Computed values

formula & symmetry & system & functional & band gap of the bands used, in HSE06 with spin-orbit coupling, negative for an overlap [eV] \\
\hline
tetragonal AgIn2SbTe2 & I-4m2, No. 119 & temperature: 300, bands: hse06, doping: 20 & r2SCAN's bands fitted to HSE06's (with spin-orbit coupling) & 0.28 \\